* SrNi2F6 (P-31m): r2SCAN+U calculated E_gap 5.2 eV
* trigonal CLiSi (P-3m1): HSE06 average volume per atom 12 Å3/atom
* cubic PRhS (P213): HSE06, on the structure from r2SCAN+rVV10, of the electrons alone, at long wavelengths optical birefringence from the HSE06 hybrid functional 0.000, HSE06 refractive index 3.710
* orthorhombic CsCuNdTe3 (Cmcm), wavelength: 1550, thickness: 10: r²SCAN lowest of the three principal plasma energies 0.91 eV, ratio of the two largest principal plasma energies (smaller/larger) 0.67, reflectivity R(λ = 1550 nm) 61 %, −ε′/ε″ (1550 nm) 1.31, lightness index L* 52, redness (a*) -2
* orthorhombic AlCScTe (Pna21): r²SCAN static dielectric constant κ 23
* rhombohedral NO3Y3 (R-3m), wavelength: 266, thickness: 1000, diameter: 30, bias: 2, gap: HSE06, bands: semilocal: a photodiode's simulation (drift-diffusion, with HSE06's gap and AMSET on r2SCAN's bands) bandwidth (BW) as a photodiode 11.71 GHz, QE at 266 nm 100 %, product of 3 dB bandwidth and QE 11.71 GHz, saturation current density J_sat 1686.2 A/cm²
* Ruddlesden-Popper dibarium stannate, wavelength: 193, thickness: 2000, diameter: 80, bias: 5, gap: HSE06, bands: semilocal: a photodiode's simulation (drift-diffusion, with HSE06's gap and AMSET on r2SCAN's bands) bandwidth (BW) as a photodiode 3.80 GHz, QE at 193 nm 100 %, product of 3 dB bandwidth and QE 3.80 GHz, saturation current density J_sat 463.2 A/cm²
* orthorhombic Be2Cu6Si3 (Ibam): r²SCAN average volume per atom 12 Å3/atom
* cubic nickelous nitrate (Pa-3), temperature: 300: Boltzmann equation in the hybrid HSE06 (remark: without scattering by spins) HSE06-BTE ⟨κl⟩ at 300 K 1.98 W/m·K, smallest eigenvalue of κ_lat (HSE06, phonon BTE, T = 300 K) 1.98 W/m·K, anisotropy factor κ_lat(max)/κ_lat(min) at T = 300 K from the BTE with the HSE06 hybrid functional 1.00
* monoclinic La4Nd2O9 (C2/m): HSE06 (remark: 4f levels left out) calculated minimum direct band gap 5.13 eV
* tetragonal CaHgO6Ti2 (P42/nmc): Meep, on r2SCAN with the gap of HSE06 metalens zone efficiency at 633 nm 60 %
* Mg2SeS (R-3m): r²SCAN density ρ 3.48 g/cm3, E_hull (compound itself excluded from the hull) 19 meV/atom, E_coh 3.78 eV per atom
* GdZr2Ni2RuSb3 (P3m1), temperature: 300: Boltzmann equation in r2SCAN (remark: without scattering by spins) κl,avg at T = 300 K (r²SCAN) 6.8 W/m·K, smallest eigenvalue of the κL tensor at 300 K (r2SCAN-BTE) 6.03 W/m·K, anisotropy factor κ_lat(max)/κ_lat(min) at T = 300 K from the BTE with the r2SCAN meta-GGA 1.18
* tetragonal Cd4SSe3 (I-42m): r²SCAN modulus of rigidity (G) 16 GPa, E-modulus 43 GPa
* cubic LuSbSe7Y6 (F-43m): r²SCAN ratio of the two largest principal plasma energies (smaller/larger) 1, solar absorptance of a flat surface 58 %, luminous transmittance in daylight (200 nm film) 11 %, −ε′/ε″ (555 nm) 0.00, reflectivity R(λ = 555 nm) 10 %, polarization-dependent reflectance difference (555 nm) 0 points
* rhombohedral Al3H2LiO6 (R3m): r²SCAN total magnetic moment per atom 0.0 Bohr magnetons per atom
* hexagonal CrS3Sc (P6322): r²SCAN electron DOS mass 7.70 m_e, density of states effective mass of holes mdh 0.76 m_e, closest approach in energy of the next band to the lowest conduction band in the vicinity of the CBM 0.00 eV, minimum directional electron effective mass 1.28 m_e, electron effective mass in the heaviest direction 3.46 m_e, magnitude of the exchange splitting of the conduction band edge 0.00 eV
* monoclinic LaO6Rh3 (C2/m), temperature: 300: Boltzmann equation in r2SCAN average lattice thermal conductivity at 300 K from the Boltzmann transport equation with r2SCAN 20.69 W/m·K, κ_lat along the lowest-conductivity axis (T = 300 K, r²SCAN) 6.84 W/m·K, maximum-to-minimum directional phonon thermal conductivity ratio at 300 K from the r²SCAN functional 4.7, r2SCAN average phonon linewidth-to-frequency ratio at 300 K 0.7 %, fractional contribution of intermode tunnelling to κph at T = 300 K from the phonon Boltzmann equation in r2SCAN 1.53 %
* rhombohedral Al2As3GaSi2 (R3m): r2SCAN+rVV10 formation energy from the elements -0.4 eV per atom
* rhombohedral Co2Cu2Sb4Ti3 (R3m): r²SCAN formation energy from the elements -0.4 eV per atom
* tetragonal Cs8Pt (I4/m): r²SCAN total magnetic moment per atom 0.0 Bohr magnetons per atom
* orthorhombic AlCdInS4 (Imma): r2SCAN+rVV10 formation energy from the elements -0.9 eV per atom
* triclinic Al5Ga3O12 (P1), elements: metals: HSE06 minimum site-exchange energy of two unlike atoms -0.07 eV
* tetragonal O5ReY2 (I4/m): r²SCAN modulus of rigidity (G) 70 GPa, E-modulus 185 GPa